DFT results

formula; symmetry; case; functional; adsorption energy of whole CH4 in r2SCAN [eV]
HoRuGe; Pnma; (101) surface; r2SCAN; -0.25
MgIrIn4; I4/mcm, No. 140; (100) slab; r2SCAN; -0.10